## magnesium tin vanadium oxide (Mg₂SnVO₆) (space group P1)
r2SCAN+U results
nearest-neighbour bond length d(V–O): 1.79 Å
nearest-neighbour bond length d(Mg–O): 1.99 Å
nearest-neighbour bond length d(Sn–O): 2.01 Å

## Ba₂YAg₃Bi₄ intermetallic (space group P4̄m2)
r2SCAN+rVV10 results
nearest-neighbour bond length d(Ag–Bi): 2.84 Å
nearest-neighbour bond length d(Y–Bi): 3.06 Å
nearest-neighbour bond length d(Ba–Bi): 3.71 Å